Computed values

## a-InGaZnO4 (cooling rate 270 K/ps), In atom (bonded to 5 O; to 6 O without the defect; 2.32 Å from the defect) at an O vacancy (charge 0; the missing O was bonded to 1 In and 2 Ga; nearest metals Ga at 1.4 Å, Ga at 1.5 Å, In at 2.3 Å, In at 3.3 Å and In at 3.7 Å)
DFT (r2SCAN) results
remark: not checked against measurements; a learned potential made the glass; includes a lasting rearrangement of the glass; with the core hole its sign may differ
initial-state In 1s binding-energy shift (relative to its element's mean in the defect-free film): 0.36 eV
initial-state In 1s binding-energy shift (relative to the same atom without the defect): 0.36 eV

## amorphous mixed oxide of indium, gallium and zinc in the atomic proportions 1:3:2, In atom (bonded to 6 O; 3.35 Å from the defect) at interstitial H (charge -1; as a hydroxyl; nearest metals Zn at 2.6 Å, Ga at 2.6 Å, Ga at 2.7 Å, In at 3.3 Å and In at 3.3 Å)
DFT (r2SCAN) results
remark: not checked against measurements; a learned potential made the glass; metals trap two of the electrons, and in HSE06 such forms are almost never as stable as charge +1; without the cell's charged background, about 0.2 eV higher per unit of positive charge; with the core hole its sign may differ
initial-state In 1s binding-energy shift (relative to its element's mean in the defect-free film): 0.09 eV
initial-state In 1s binding-energy shift (relative to the same atom without the defect): 0.08 eV